First-principles data

Crystal & Space group & Theory & Isotropic Poisson ratio (VRH) & Longitudinal acoustic velocity (polycrystalline average) [km s⁻¹] & Transverse wave speed c$_T$ in a polycrystalline solid [km s⁻¹] & Elastic-constant Debye temperature T$_D$ [K] \\
\hline
TaMo3C4 & Pm-3m & DFT (PBE) & 0.280 & 7.452 & 4.120 & 621.4 \\
pyrite-type P$_2$Pt & Pa$\bar{3}$ & DFT (PBE) & 0.227 & 6.096 & 3.623 & 475.6 \\